First-principles data

[r2SCAN on r2SCAN+rVV10 geometries] pristine Ru(0001), surface Ru atom (bonded to 9 Ru, and to N of the adsorbate; 0.1 Å above the adsorbate-free surface's top heavy atom; one of 2 alike) beside the adsorbed product of the step Hf(NMe2)4 → Hf(NMe2)3* + NMe2*, coverage 0.99 per nm² (remark: the product may have lower forms): Bader charge of Ru (ground state) = 0.11 e, Bader charge of Ru (with the core hole, counting its charge) = -0.17 e, range of the initial-state Ru 3d5/2 shifts over the like atoms (highest less lowest) = 0.06 eV
[PBEsol ΔSCF on r2SCAN+rVV10 geometries] fluorinated monoclinic HfO2(-111), with 18.3 F per nm², surface Hf atom (bonded to 3 O and 4 F, and to S of the adsorbate; 2.1 Å below the adsorbate-free surface's top heavy atom) beside intact adsorbed EtSH, coverage 0.76 per nm² (remark: its lab check passed, but had no case like this; the surface is metastable, as it has a lower form; its calibration, in a metal, may not carry over; a bond of the surface opens; less sure for a transition metal in a compound): core-level Hf 4f7/2 binding energy (from the vacuum level of the adsorbate-free surface, calibrated to one measured line) = 24.11 eV